Computed values

Formula	System	experimental value	Method	Hole eff. mass (directional harmonic avg.) [mₑ]
8H-ZnS	-1% equibiaxial strain in (10-10)	unstrained ZnS (phase not stated): hole mass 0.58 m_e	DFT (LDA)	0.359